Calculated properties

compound & space group & system & method & remark & result \\
\hline
amorphous Ga-Zn oxide (Ga:Zn = 5:1) & - & Zn atom (bonded to 5 O; 3.90 Å from the defect) at an O vacancy (charge +2; the missing O was bonded to 3 Ga; nearest metals Ga at 2.6 Å, Ga at 2.7 Å, Ga at 2.8 Å, Ga at 3.0 Å and Ga at 3.4 Å) & HSE06 on r²SCAN geometries & such values missed their lab check; a learned potential made the glass & C_Q(⁶⁷Zn) -20.7 MHz \\
monoclinic Ga$_{2}$O$_{3}$ & - & Pb substituting for Ga, charge 0, spin 1/2, on the Ga site with 6 O at a mean 2.00 Å, about Cs symmetry, nucleus: O with 3 Ga at 1.86 to 2.07 Å and 1 Pb at 2.34 Å, 2.34 Å from the atom with the most spin, mean of 2 alike & r²SCAN on HSE06 geometries & this charge is never the stable one & nuclear quadrupole coupling constant of ¹⁷O -2.53 MHz; net unpaired spin inside the atomic Voronoi polyhedron 0.070 electrons \\
unpassivated (110) face of rutile-structured GeO$_{2}$ & - & ordered monolayer of the sulfonic acid C12H26O3S (R-SO3H → RSO3* + H*, R = dodecyl, H* on a surface anion) & rev-vdW-DF2 & this kind of calculation missed its lab check; sensitive to the slab's thickness; at one density or more, not every molecule is bonded to the surface & packing density with the lowest energy per molecule among 2.8, 3.74 and 4.2 2.80 molecules/nm² \\
diffusion of the interstitial H along the coincidence interface of tetragonal MoSi2(110) with Ta-terminated WC-type TaN(0001) & - & matched at 4:9 surface cells, rotated by 0.1°, TaN strained by 2.8% and 2.5% & RPBE & the same calculation in r2SCAN missed its lab check; an idealized interface & ΔE$_{seg}$ (reference: same defect in bulk MoSi$_{2}$, negative = segregation favored) -1.01 eV \\
Mo & Im$\bar{3}$m & random substitution of molybdenum by platinum, 3.0 per 100 lattice sites & DFT (PBEsol) & - & electronic density of states at the Fermi energy, N(E$_{F}$) 0.65 states/(eV atom) \\
surface step WO$_{2}$(C$_{2}$H$_{5}$)Cl* + H* → WO$_{2}$Cl* + C$_{2}$H$_{6}$* on the (110) face of tungsten & - & - & r²SCAN+rVV10//rev-vdW-DF2 & the same calculation in rev-vdW-DF2 missed its lab check & transition-state energy relative to the separately adsorbed reactants 1.64 eV \\
m-HfO$_{2}$ & - & Tc substituting for Hf, charge 0, spin 3/2, about C1 symmetry, nucleus: O with 1 Tc at 1.97 Å and 2 Hf at 2.08 to 2.09 Å, 1.97 Å from the atom with the most spin & HSE06 hybrid DFT & - & a$_{iso}$(¹⁷O) -1.11 MHz; ¹⁷O anisotropic HFCC A$_{aniso}$ (A∥ = A$_{iso}$ + 2A_aniso) 2.96 MHz; nuclear quadrupole coupling constant of ¹⁷O -3.18 MHz; EFG asymmetry parameter η 0.63; net unpaired spin inside the atomic Voronoi polyhedron 0.073 electrons; integrated p spin density inside the atomic PAW sphere 0.034 electrons \\
amorphous mixed oxide of indium, gallium and zinc in the atomic proportions 1:1:4 & - & O atom (bonded to 2 In and 1 Ga; 3.15 Å from the defect) at an O vacancy holding one H (charge +1; as H on metal; the missing O was bonded to 1 In and 3 Zn; nearest metals Zn at 1.8 Å, Zn at 1.8 Å, Zn at 2.0 Å, In at 2.4 Å and Ga at 3.6 Å) & HSE06 on r²SCAN geometries & such values missed their lab check; a learned potential made the glass & ¹⁷O quadrupole coupling constant (C_Q) 4.38 MHz \\
LiNbO3-type LiTaO$_{3}$ & - & Au substituting for Ta & r²SCAN with HSE06 band edges & spin-orbit coupling matters here, and is left out; less sure for a partly filled d or f shell; the carriers may be the host's own; a charge may not be stable; the host's gap is unsure & triple donor level (+2/+3) above E$_{v}$ 0.76 eV; triple donor level (+2/+3) below E$_{c}$ 4.68 eV; double donor level (+1/+2) above E$_{v}$ 0.91 eV; double donor level (+1/+2) below E$_{c}$ 4.52 eV \\
polar Pca2₁ phase of HfO$_{2}$ with 12.5 cat.% Y and compensating vacancies on 3.12% of O sites & - & (001) film at -2% biaxial strain, one quasi-random Hf28Y4O62 cell & r²SCAN+rVV10 & - & average QTAIM atomic charge of Y 2.24 e; average QTAIM atomic charge of Hf 2.72 e; average QTAIM atomic charge of O -1.37 e \\
InP & F-43m & Cd on In's site at the P core of the 90° Shockley partial, Burgers vector 1/6⟨112⟩, line along ⟨110⟩, glide plane (111), core structure: glide set, with the double-period reconstruction, one defect per 16.7 Å of line & r2SCAN meta-GGA & this method missed its lab check in Si; includes the potential of a charged line, which depends on the cell & segregation energy to the dislocation for charge state -1, sign chosen so that positive means attraction 0.59 eV \\
gaseous SiH3I & - & name: iodosilane & G0W0@ωB97X-D3(BJ)//ωB97X-D3(BJ) & - & binding energy of occupied level 1 counted down from the HOMO, degenerate levels counted once 10.1 eV; binding energy of occupied level 2 counted down from the HOMO, degenerate levels counted once 12.0 eV; binding energy of occupied level 3 counted down from the HOMO, degenerate levels counted once 13.4 eV; binding energy of occupied level 4 counted down from the HOMO, degenerate levels counted once 18.2 eV \\
amorphous In-Ga-Zn oxide (In:Ga:Zn = 1:2:1) & - & Ga atom (bonded to 4 O; to 5 O without the defect; 2.59 Å from the defect) at interstitial H (charge -1; as a hydroxyl; nearest metals Zn at 2.5 Å, Zn at 2.5 Å, Ga at 2.6 Å, Ga at 2.6 Å and Ga at 2.9 Å) & LAK on r²SCAN geometries & such values missed their lab check; a learned potential made the glass; metals trap two of the electrons, and in HSE06 such forms are almost never as stable as charge +1; includes a lasting rearrangement of the glass & C_Q(⁷¹Ga) 14.7 MHz \\
Si(110):H (1 H per top Si) & - & etch step (*Si)(*SiH)Si(OH)2 + H2O(g) + H2O(g) → (*Si)Si(OH)3 + *SiH2 + H2O(g) (H2O breaking the Si-Si chain bond, with a second H2O as the proton's relay; once the site has reacted with 1 H2O), 1.25 nm² cell & HSE06-D3(BJ)//r²SCAN+rVV10 with a ωB97M-V cluster correction & r2SCAN+rVV10 missed its lab check on barriers & ΔE‡ relative to the adsorbed reactants 2.00 eV; E(TS) − E(separated reactants) 1.11 eV; ΔE‡_rev (adsorbed products → TS) 1.70 eV \\
aqueous cleavage of the Ge-O bond of Ge(OH)3-OSiH3 (a cluster model of SiGe's oxide) by oxalic acid & - & 3 further explicit waters, etchant at 1 mol/L, associative path & B3LYP-D4/C-PCM & this method missed its lab check & free energy rise between the two structures that determine the ωB97M-V barrier (25 °C) 47.0 kJ/mol \\
cleavage of MoF$_{5}$* into MoF$_{4}$* + F* on a tetragonal MoSi$_{2}$(112) slab terminated by Si and pre-covered by 6.5 CH$_{3}$ per nm² & - & 1.24 nm² cell & RPBE//rev-vdW-DF2 & the surface itself rearranges; the layer rearranges into a higher form than its reference, and a lower one may exist; the layer has a lower arrangement that the search missed; the saddle has no imaginary mode on a rigid slab; may include a further rebuilding of the surface; the reactant is unbound in this method, so this means little & activation barrier relative to the adsorbed reactant 0.43 eV \\
TaP & I41md & free-standing 1.14 nm thick (001) film, 8 atomic layers, unlike faces with the top one Ta-terminated, with 9 H atoms/nm² adsorbed in an ordered layer on the top face & RPBE on rescaled r²SCAN geometries & - & Fermi-level DOS normalized per conductor atom 0.445 states/(eV atom) \\
reaction Al(CH3CH(CH2)CH3)2(Me-amd)* → Al(CH3CH(CH2)CH3)2* + Me-amd* on Al/Cu-terminated η2-CuAl(001) (axes b < c < a) & - & Me-amd: N,N'-dimethylacetamidinate & harmonic transition-state theory on rev-vdW-DF2 & this method missed its lab check on barriers; no saddle, as the path falls straight to the products & log10 of the reverse rate coefficient in s⁻¹ per surface site at 300 °C, for unit coverages of the reacting species 8.5; log10 of the reactive sticking coefficient at 300 °C 0.0 \\
4H-SiC & P63mc & Be on Si's site next to Ti on Si's site, 4H polytype, charge 0, spin 1, on the hexagonal site of Si and the quasi-cubic site of Si, about Cs symmetry, nucleus: Ti with 4 C at 1.99 to 2.06 Å, part of the defect, 4.33 Å from the atom with the most spin & r²SCAN on HSE06 geometries & not checked against measurements & quadrupole coupling constant eQV_zz/h for titanium-47 15.4 MHz \\
(111)-oriented CaTiO$_{3}$/CaZrO$_{3}$ perovskite superlattice & - & 2 and 2 cation planes in turn, stress-free, space group Pc, pseudocubic axes a ≤ b ≤ c & DFT (PBEsol) & the same calculation in PBEsol on the r2SCAN+rVV10 structure missed its lab check & optical relative permittivity parallel to a 5.36; bb component of the electronic dielectric tensor 5.41; cc component of the high-frequency dielectric tensor ε$_{∞}$ 5.41 \\
the aqueous cleavage of the Si-O bond of Si(CF3)(OH)2-OSiH3 (a cluster model of a low-k film or a silane's monolayer) by acid hydrolysis with H3O⁺ & - & 3 further explicit waters, etchant at 1 mol/L, associative path & PBE0-D3(BJ)/SMD//B3LYP-D4 & this method missed its lab check; the change with temperature is unreliable; probably too high, as the hydronium must stay beside the bond & lg(k/s⁻¹) per bond from Eyring theory at 80 °C and c(etchant) = 1 mol/L -1.5; lg(k/s⁻¹) per bond from Eyring theory at 160 °C and c(etchant) = 1 mol/L -0.8 \\
intermediate of the gas-phase oxidative addition Rh(hfac)(CO) + CH4 → RhH(hfac)(CH3)(CO) & - & singlet, with both the old and the new bonds; hfac: hexafluoroacetylacetonate & PBE0-D3(BJ)//ωB97X-D3(BJ) & not checked against measurements & ΔH_298 with respect to the isolated reactants -67.4 kJ/mol \\
amorphous ternary oxide containing indium and gallium in a mole ratio of 3 to 1 & - & In atom (neighbours O at 2.01, 2.12, 2.16 and 2.23 Å; H at 1.84 Å; nearest metal In at 3.29 Å; 1.84 Å from the defect) at an O vacancy holding two H (charge 0; as two H on metals; the missing O was bonded to 4 In; nearest metals In at 2.2 Å, In at 2.2 Å, In at 2.2 Å, In at 2.4 Å and In at 3.7 Å) & LAK on r²SCAN geometries & such values missed their lab check, which had only other elements; a learned potential made the glass & nuclear quadrupole interaction constant C_Q(¹¹⁵In) -186 MHz; EFG asymmetry parameter η 0.64 \\
α-cristobalite SiO2(101) with 4.9 single silanols per nm² & - & reaction Zn-O-H* + GaMe3 → Zn-O-GaMe2* + CH4 (next cycle's ligand exchange; following O-H* + ZnMe2 → O-ZnMe* + CH4 and then O-ZnMe* + H2O → O-Zn(OH)* + CH4; the grafted Zn is bonded to one O and one OH of the surface), 1.63 nm² cell & RPBE//r²SCAN+rVV10 & not checked against measurements & energy of adsorption of the unreacted species (exothermic taken as negative) -0.19 eV; reaction energy from separated reactants to separated products -0.68 eV; net energy change for adsorption plus surface reaction, starting from separated reactants and excluding product desorption -0.63 eV; energy change on desorption of the product molecule (adsorbed → gas) -0.05 eV \\